Q: What does PBEsol give for NaZnAs in P63mc?
A: The formation energy from the elements is -0.3 eV/atom.

Task: estimate the HSE06 result for Cd3SnS3Te in R3m (on the lattice of Cd3ZnS3Te).
Answer: calculated band gap Eg 1.5 eV